Simulation summary

Formula	Symmetry	Case	Theory	Result
Cu2ZrIn	Fm-3m	-	DFT (r2SCAN)	upper limit of the phonon spectrum 218 cm⁻¹; phonon band centre 138 cm⁻¹; Θ_D from the first moment of the phonon DOS 264 K; largest gap in the phonon spectrum 0 cm⁻¹; vibrational zero-point energy 25.6 meV per atom; specific heat c_v at 298 K 0.288 J g⁻¹ K⁻¹
CaCoOS	No. 186	absolute temperature 300 K	DFT (r2SCAN)	lattice thermal conductivity along the a axis 10 W m⁻¹ K⁻¹; b-axis lattice thermal conductivity 10 W m⁻¹ K⁻¹; lattice thermal conductivity along [001] 6.7 W m⁻¹ K⁻¹
Ba3Se4I2	No. 15	absolute temperature 300 K	r2SCAN+rVV10	50% quantile of the κ_L-weighted phonon frequency distribution for a 100 nm grain size 26 cm⁻¹; 90% quantile of the κ_L-weighted phonon frequency distribution for a 100 nm grain size 88 cm⁻¹
CaYPt2	No. 123	-	PBEsol with spin–orbit coupling	electron-phonon interaction constant λ_el-ph 0.23; share of the total EPC constant due to the three lowest-frequency phonon branches 48 %; T_c 0.00 K; T_c^aniso 0.00 K; electronic specific heat coefficient γ including electron-phonon enhancement 5.0 mJ/(K² mol of formula units); DOS at E_F summed over both spin channels 0.43 per eV per atom